Calculated properties

tetragonal Cu5AlP (space group #123), point defect Se_P, 1 in every 4 substituted by r2SCAN → density of states within about 0.4 eV of the Fermi level 0.310 states/eV per atom
Nb6SnS8 (space group P-3) by LDA → density of states within about 0.4 eV of the Fermi level 0.361 states/eV per atom
trigonal BaSrPd2Ga2 (space group #164), neutral point defect v_Ga, 24-atom host supercell by PBEsol → density of states within about 0.4 eV of the Fermi level 0.641 states/eV per atom
MAX-phase V2GaC, point defect Ir_Ga, 1 in every 8 substituted by HLE17 → density of states within about 0.4 eV of the Fermi level 0.679 states/eV per atom
monoclinic Pt4S5Te3 (space group #6) by HSE06 → density of states within about 0.4 eV of the Fermi level 0.124 states/eV per atom
rhombohedral Y8CTe3S3 (space group #166), point defect Se_S, 1 in every 6 substituted by GAM → density of states within about 0.4 eV of the Fermi level 0.449 states/eV per atom
CsCl-type PdAl, point defect Ga_Pd, doped with 12.5% gallium by HSE06 → density of states within about 0.4 eV of the Fermi level 0.223 states/eV per atom
monoclinic In8N3Sb5 (space group #8) by PBEsol → density of states within about 0.4 eV of the Fermi level 0.250 states/eV per atom
SnGe7 (space group Imm2), Si substituting for Ge (site 7 of 7), 1 in 28 by optB88-vdW → density of states within about 0.4 eV of the Fermi level 0.087 states/eV per atom
hexagonal Zr2TiNbN4 (space group #187), neutral point defect v_N (7-fold site), 72-atom host supercell by HSE06 → density of states within about 0.4 eV of the Fermi level 0.278 states/eV per atom
tetragonal LaFeSi3 (space group #107), neutral point defect Fe_i, 25-atom host supercell by WC (remark: doubtful: the average over energy may be far from the value at the Fermi level itself, and can even change the other way) → density of states within about 0.4 eV of the Fermi level 0.503 states/eV per atom
monoclinic LaZn5Ga7 (space group #5), neutral point defect v_Zn (next to 7 Ga and 3 Zn), 26-atom host supercell by r2SCAN → density of states within about 0.4 eV of the Fermi level 0.327 states/eV per atom
tetragonal TiTa2Mo5 (space group #139), neutral point defect v_Mo (next to 8 Mo), 32-atom host supercell by PBEsol → density of states within about 0.4 eV of the Fermi level 0.882 states/eV per atom
MoPt6Pd (space group P4/mmm) by HSE06 → density of states within about 0.4 eV of the Fermi level 0.703 states/eV per atom
trigonal NdAlSi2 (space group #164) by HSE12 → density of states within about 0.4 eV of the Fermi level 0.244 states/eV per atom, spin polarisation near the Fermi level 2.58 %, largest spin moment on one atom 3.039 μB
monoclinic BaGaP2O8 (space group #12), neutral point defect v_O (site 2 of 3), 36-atom host supercell by r2SCAN → density of states within about 0.4 eV of the Fermi level 0.467 states/eV per atom
monoclinic Hf5AlSn2 (space group #15), neutral point defect Sn_Al, 32-atom host supercell by optB88-vdW → density of states within about 0.4 eV of the Fermi level 0.806 states/eV per atom
tetragonal Ni5SiAs (space group #123) by PBEsol → density of states within about 0.4 eV of the Fermi level 0.532 states/eV per atom
monoclinic Mn7VB8 (space group #5), near configuration by r2SCAN → density of states within about 0.4 eV of the Fermi level 0.387 states/eV per atom, spin polarisation near the Fermi level 12.73 %, net spin moment of the cell 30.02 μB, largest spin moment on one atom 2.374 μB, interaction energy of the pair (negative for attraction) -0.281 eV
LaPt4Ag (space group F-43m), Cu substituting for Pt, 1 in 16 by MS0 → density of states within about 0.4 eV of the Fermi level 0.592 states/eV per atom
trigonal Ru2BiO6 (space group #162), neutral point defect v_Ru, 27-atom host supercell by optPBE-vdW → density of states within about 0.4 eV of the Fermi level 0.650 states/eV per atom
W (space group Pm-3n) by TPSS → density of states within about 0.4 eV of the Fermi level 0.434 states/eV per atom
δ′-Ti2N by TM → density of states within about 0.4 eV of the Fermi level 0.470 states/eV per atom
tetragonal MgRh3In2 (space group #123) by r2SCAN → density of states within about 0.4 eV of the Fermi level 0.271 states/eV per atom
Ca8La2Y6Te15S (space group Cm) by PBEsol → density of states within about 0.4 eV of the Fermi level 0.424 states/eV per atom
hexagonal Ta2Nb2VN5 (space group #187) by HSE06 → density of states within about 0.4 eV of the Fermi level 0.044 states/eV per atom
Nb2MoAl3N6 (space group P3m1), neutral Nb-on-Al antisite (site 1 of 3), 48-atom cell by HSE06 → density of states within about 0.4 eV of the Fermi level 0.264 states/eV per atom
CrPt3 (space group I4/mmm), Co substituting for Pt (site 1 of 2), 1 in 24 by HSE03 → density of states within about 0.4 eV of the Fermi level 0.740 states/eV per atom, spin polarisation near the Fermi level 2.13 %, net spin moment of the cell 3.49 μB, largest spin moment on one atom 3.502 μB
Ti3InS6 (space group P-3m1), Cl substituting for S (site 1 of 3), 1 in 24 by r2SCAN → density of states within about 0.4 eV of the Fermi level 0.436 states/eV per atom
rhombohedral TaNb4C5 (space group #166), neutral point defect Ta_Nb (site 1 of 2), 40-atom host supercell by MVS → density of states within about 0.4 eV of the Fermi level 0.334 states/eV per atom
tetragonal Nb2VAu2 (space group #139), point defect Mn_V, 1 in every 5 substituted by HISS → density of states within about 0.4 eV of the Fermi level 0.454 states/eV per atom
tetragonal NbPt12Zn3 (space group #123), point defect Ga_Pt (site 2 of 5), 1 in every 24 substituted by PBEsol → density of states within about 0.4 eV of the Fermi level 0.597 states/eV per atom